Simulation summary

We ran DFT-LDA on the (001) surface plane of ST12 Ge (8.9 Å film, hydrogen-capped) and found that its ionization energy is 4.77 eV.
Measurements on Na3Sb (P63/mmc) find an ionisation energy of 3.1 eV (film, effective photoemission threshold of photocathode). When the (0001) surface of hexagonal Na3Sb (space group P63/mmc) (14.3 Å film) is calculated with r2SCAN meta-GGA, the ionization energy is 2.88 eV.
In the lab, SnS2 (P-3m1) shows an ionisation energy of 6.54 eV. When a 2D form of berndtite (SnS₂) (space group No. 164) (1 layer) is calculated with DFT-LDA, the ionization energy is 6.81 eV.
When the (100) surface plane of In₃P₂As (space group No. 119) (6.4 Å film) is calculated with DFT (PBE), the ionization energy is 5.07 eV.